Calculated properties

hybrid DFT (HSE06) run on SiO₂ on 4H-SiC(0001) and (000-1) (model 4), C atom (bonded to 2 H at 1.08 to 1.09 Å and 2 C at 1.60 Å; bonded to the added H; 0.6 Å into the 4H-SiC from the interface at the Si face (0001) of 4H-SiC) at a regular C-C bond with added H (charge -1; 0.5 Å into the 4H-SiC from the interface at the Si face (0001) of 4H-SiC) in a stack (remark: one small model of the interface; the named bond stays whole, and another breaks) finished: intrinsic-atomic-orbital (IAO) charge of C (ground state) = -0.30 e